Pt₇AlSi₂ (platinum aluminum silicide) (space group I4/mmm) by DFT-r2SCAN (remark: metallic, and in good metals electrons carry most of the heat) => K/G 3.00, longitudinal sound velocity vL 4.63 km s⁻¹, transverse elastic wave velocity vt 2.22 km s⁻¹, mean acoustic wave velocity 2.50 km s⁻¹, ΘD 301 K, κph,min 0.82 W/m-K
PtC₁₀N₂H₈Cl₂F₂ (space group P-1) by r²SCAN+rVV10 => K/G 2.42, longitudinal sound velocity vL 2.89 km s⁻¹, transverse elastic wave velocity vt 1.49 km s⁻¹, mean acoustic wave velocity 1.67 km s⁻¹, ΘD 221 K, κph,min 0.64 W/m-K
C₁₄H₁₅O₂₂S₄Sc₃ (space group P-1) by r²SCAN+rVV10 => K/G 1.70, longitudinal sound velocity vL 5.03 km s⁻¹, transverse elastic wave velocity vt 2.89 km s⁻¹, mean acoustic wave velocity 3.21 km s⁻¹, ΘD 436 K, κph,min 1.3 W/m-K
SrCaPd2Ga4 (space group Amm2) by DFT-r2SCAN (remark: metallic, and in good metals electrons carry most of the heat) => K/G 2.31, longitudinal sound velocity vL 3.71 km s⁻¹, transverse elastic wave velocity vt 1.94 km s⁻¹, mean acoustic wave velocity 2.17 km s⁻¹, ΘD 236 K, κph,min 0.56 W/m-K
TaAl₂₈ intermetallic (space group I-43m) by DFT-r2SCAN (remark: metallic, and in good metals electrons carry most of the heat) => K/G 4.69, longitudinal sound velocity vL 5.96 km s⁻¹, transverse elastic wave velocity vt 2.43 km s⁻¹, mean acoustic wave velocity 2.75 km s⁻¹, ΘD 324 K, κph,min 0.94 W/m-K
PbSbF7 (space group P-1) by r²SCAN+rVV10 => K/G 1.99, longitudinal sound velocity vL 3.25 km s⁻¹, transverse elastic wave velocity vt 1.78 km s⁻¹, mean acoustic wave velocity 1.99 km s⁻¹, ΘD 248 K, κph,min 0.67 W/m-K
SrSO3 (space group P21/m) by DFT-r2SCAN => K/G 1.78, longitudinal sound velocity vL 5.34 km s⁻¹, transverse elastic wave velocity vt 3.03 km s⁻¹, mean acoustic wave velocity 3.37 km s⁻¹, ΘD 415 K, κph,min 1.1 W/m-K
MnIrSi (space group Pnma) by DFT-r2SCAN (remark: metallic, and in good metals electrons carry most of the heat) => K/G 1.96, longitudinal sound velocity vL 5.32 km s⁻¹, transverse elastic wave velocity vt 2.93 km s⁻¹, mean acoustic wave velocity 3.27 km s⁻¹, ΘD 401 K, κph,min 1.1 W/m-K
ZrAu2Zn (space group Pmmn) by DFT-r2SCAN (remark: metallic, and in good metals electrons carry most of the heat) => K/G 6.69, longitudinal sound velocity vL 3.64 km s⁻¹, transverse elastic wave velocity vt 1.29 km s⁻¹, mean acoustic wave velocity 1.46 km s⁻¹, ΘD 167 K, κph,min 0.51 W/m-K
Sc₄Mg₃Sn intermetallic (space group R-3m) by DFT-r2SCAN (remark: metallic, and in good metals electrons carry most of the heat) => K/G 1.93, longitudinal sound velocity vL 5.40 km s⁻¹, transverse elastic wave velocity vt 2.99 km s⁻¹, mean acoustic wave velocity 3.33 km s⁻¹, ΘD 351 K, κph,min 0.79 W/m-K
MnPt7 (space group Fm-3m) by DFT-r2SCAN (remark: metallic, and in good metals electrons carry most of the heat) => K/G 3.52, longitudinal sound velocity vL 4.20 km s⁻¹, transverse elastic wave velocity vt 1.91 km s⁻¹, mean acoustic wave velocity 2.15 km s⁻¹, ΘD 259 K, κph,min 0.73 W/m-K
PoO₂ (space group Fm-3m) by DFT-r2SCAN => K/G 2.22, longitudinal sound velocity vL 5.47 km s⁻¹, transverse elastic wave velocity vt 2.90 km s⁻¹, mean acoustic wave velocity 3.25 km s⁻¹, ΘD 406 K, κph,min 1.1 W/m-K
Hf₂Pd₂Au intermetallic (space group Cmcm) by DFT-r2SCAN (remark: metallic, and in good metals electrons carry most of the heat) => K/G 2.86, longitudinal sound velocity vL 4.10 km s⁻¹, transverse elastic wave velocity vt 2.00 km s⁻¹, mean acoustic wave velocity 2.25 km s⁻¹, ΘD 256 K, κph,min 0.66 W/m-K
La₂PdPt₃P₄ (lanthanum palladium platinum phosphide) (space group P-4m2) by DFT-r2SCAN (remark: metallic, and in good metals electrons carry most of the heat) => K/G 2.40, longitudinal sound velocity vL 4.78 km s⁻¹, transverse elastic wave velocity vt 2.47 km s⁻¹, mean acoustic wave velocity 2.77 km s⁻¹, ΘD 314 K, κph,min 0.79 W/m-K
Pt₂SbS₄ (space group I4₁/a) by DFT-r2SCAN (remark: metallic, and in good metals electrons carry most of the heat) => K/G 2.36, longitudinal sound velocity vL 4.25 km s⁻¹, transverse elastic wave velocity vt 2.21 km s⁻¹, mean acoustic wave velocity 2.47 km s⁻¹, ΘD 275 K, κph,min 0.67 W/m-K
La6Ge2PS3 (space group C2/m) by r²SCAN+rVV10 (remark: metallic, and in good metals electrons carry most of the heat) => K/G 1.68, longitudinal sound velocity vL 4.84 km s⁻¹, transverse elastic wave velocity vt 2.79 km s⁻¹, mean acoustic wave velocity 3.09 km s⁻¹, ΘD 304 K, κph,min 0.63 W/m-K
PuCl₄F (space group I4/m) by r²SCAN+rVV10 => K/G 1.51, longitudinal sound velocity vL 2.73 km s⁻¹, transverse elastic wave velocity vt 1.62 km s⁻¹, mean acoustic wave velocity 1.79 km s⁻¹, ΘD 178 K, κph,min 0.37 W/m-K
PdPtS₄ (palladium platinum sulfide) (space group C2/m) by r²SCAN+rVV10 => K/G 1.96, longitudinal sound velocity vL 3.56 km s⁻¹, transverse elastic wave velocity vt 1.96 km s⁻¹, mean acoustic wave velocity 2.19 km s⁻¹, ΘD 241 K, κph,min 0.57 W/m-K
Ce₇O₁₂ (cerium oxide) (space group R-3) by r²SCAN+U (remark: metallic, and in good metals electrons carry most of the heat) => K/G 2.45, longitudinal sound velocity vL 5.88 km s⁻¹, transverse elastic wave velocity vt 3.02 km s⁻¹, mean acoustic wave velocity 3.38 km s⁻¹, ΘD 402 K, κph,min 1.1 W/m-K
La₃AlTiS₇ (lanthanum aluminum titanium sulfide) (space group P6₃) by DFT-r2SCAN => K/G 1.96, longitudinal sound velocity vL 4.83 km s⁻¹, transverse elastic wave velocity vt 2.66 km s⁻¹, mean acoustic wave velocity 2.96 km s⁻¹, ΘD 309 K, κph,min 0.69 W/m-K
Mg₂ZnAsN (space group P4/mmm) by DFT-r2SCAN => K/G 1.51, longitudinal sound velocity vL 6.43 km s⁻¹, transverse elastic wave velocity vt 3.82 km s⁻¹, mean acoustic wave velocity 4.23 km s⁻¹, ΘD 516 K, κph,min 1.3 W/m-K
Ba2ScPt4Ga3 (space group P-4m2) by DFT-r2SCAN (remark: metallic, and in good metals electrons carry most of the heat) => K/G 4.39, longitudinal sound velocity vL 3.29 km s⁻¹, transverse elastic wave velocity vt 1.37 km s⁻¹, mean acoustic wave velocity 1.55 km s⁻¹, ΘD 166 K, κph,min 0.43 W/m-K
La₂InN (lanthanum indium nitride) (space group Cmcm) by DFT-r2SCAN (remark: metallic, and in good metals electrons carry most of the heat) => K/G 2.19, longitudinal sound velocity vL 4.05 km s⁻¹, transverse elastic wave velocity vt 2.16 km s⁻¹, mean acoustic wave velocity 2.41 km s⁻¹, ΘD 247 K, κph,min 0.55 W/m-K
MgPdGa5 (space group P4/mmm) by DFT-r2SCAN (remark: metallic, and in good metals electrons carry most of the heat) => K/G 5.08, longitudinal sound velocity vL 3.88 km s⁻¹, transverse elastic wave velocity vt 1.53 km s⁻¹, mean acoustic wave velocity 1.74 km s⁻¹, ΘD 199 K, κph,min 0.57 W/m-K